We ran r2SCAN+rVV10 on C2H4F2O6Pb2S2 (C2/c) and found that its distance to the next valence band is 0.03 eV. When Ag2PbSiS4 (No. 23) is calculated with r2SCAN, the distance to the next valence band is 1.62 eV. When NaLaBe2H8 (No. 147) is calculated with r2SCAN, the distance to the next valence band is 0.00 eV. We ran r2SCAN on KSr4Sb3O12 (No. 229) and found that its distance to the next valence band is 0.00 eV. When CuGaIBr3 (P1) is calculated with r2SCAN+rVV10, the distance to the next valence band is 0.01 eV. When NaTl2InCl6 (I4/m) is calculated with r2SCAN+rVV10, the distance to the next valence band is 0.00 eV. We ran r2SCAN on Bi2O3 (P-3m1) and found that its distance to the next valence band is 1.53 eV. When Rb2K3InPb8 (R-3m) is calculated with r2SCAN, the distance to the next valence band is 0.35 eV. When Na2ScF5 (Cmcm) is calculated with r2SCAN, the distance to the next valence band is 0.00 eV. When C14H24O2 (No. 4) is calculated with r2SCAN+rVV10, the distance to the next valence band is 0.00 eV. When C13H9ClN2O4 (P-1) is calculated with r2SCAN+rVV10, the distance to the next valence band is 0.04 eV. We ran r2SCAN on perovskite ThTaN3 and found that its distance to the next valence band is 0.00 eV. We ran r2SCAN+rVV10 on InGeTe3 (No. 162) and found that its distance to the next valence band is 0.00 eV. We ran r2SCAN on BaSn2O3 (No. 74) and found that its distance to the next valence band is 0.99 eV. We ran r2SCAN on SrGa2As2O7 (No. 155) and found that its distance to the next valence band is 0.02 eV. When MgIn2Se4 (No. 121) is calculated with r2SCAN+rVV10, the distance to the next valence band is 0.00 eV.